{"compound": "AgSnSb", "space_group": "F-43m", "system": "(110) surface, 11.9 Å film", "method": "TASK", "electron affinity [eV]": 4.11}
{"compound": "trigonal CaMgO8S2", "space_group": "P-3m1", "system": "Au_Mg, site fraction 1/6", "method": "r²SCAN", "unit-cell parameter a [Å]": 5.100, "c lattice constant [Å]": 6.739, "average distance from the dopant site to its 6 nearest neighbors [Å]": 2.286, "relative variation of the volume per atom [%]": 2.419}